Computed values

Mo3TiN4 (P-6m2, #187), -0.8% uniaxial strain along [11-20]; MACE-MPA-0 (machine-learned potential); strain energy per atom: 0.944 meV per atom; σ_uniaxial (tensile > 0): -3.819 GPa
MoW3S8 (Imm2), +2.4% uniaxial strain along [001], other dimensions held; PBE+D3(BJ); strain energy per atom: 7.084 meV per atom; σ_uniaxial (tensile > 0): 5.490 GPa